Calculated properties

crystal	case	method	remark	result
F-terminated α-cristobalite SiO2(101) (4.9 F nm⁻²)	etch step (*O)2SiF2 + CF2(g) → (*O)SiF2-CF2-*O (CF2 inserting into the Si-O back bond; once the site has reacted with 1 HF), 1.63 nm² cell	rev-vdW-DF2//r2SCAN+rVV10	r2SCAN+rVV10 missed its lab check on barriers	E_act (adsorbed reactants → TS) 0.45 eV; energy of the transition state with respect to the infinitely separated reactants 0.26 eV; energy barrier for the reverse reaction 1.05 eV; overall reaction barrier, taken as the greatest climb from any state to one after it 0.45 eV
otherwise clean Si(001)-2×1 with in-plane strain ε∥ = −3.0%	reaction H* + H* → H2(g) (recombinative desorption) at the two atoms of one dimer (Si-H and Si-H), 2.22 nm² cell	HSE06-D3(BJ)//r2SCAN+rVV10	r2SCAN+rVV10 missed its lab check on barriers	activation energy 2.41 eV; reverse activation energy from the adsorbed products 0.54 eV